First-principles data

Within r2SCAN, Mo3Ta/SiO2 (remark: a learned potential made the glass) is found to have a unrelaxed work of separation of 1.772 J/m². Within r2SCAN, Hf3Re/SiO2 (remark: a learned potential made the glass; the effective work function missed its lab check) is found to have a unrelaxed work of separation of 2.449 J/m². PdTi/SiO2 was studied in r2SCAN (remark: a learned potential made the glass), where its unrelaxed work of separation equals 1.627 J/m². Within r2SCAN, Ti3Ca/SiO2 (remark: a learned potential made the glass; the effective work function missed its lab check) is found to have a unrelaxed work of separation of 2.371 J/m². Within r2SCAN, Zr3Co/SiO2 (remark: a learned potential made the glass; the effective work function missed its lab check) is found to have a unrelaxed work of separation of 2.526 J/m². NiTi on amorphous SiO2 was studied in r2SCAN (remark: a learned potential made the glass; the effective work function missed its lab check), where its unrelaxed work of separation equals 2.023 J/m².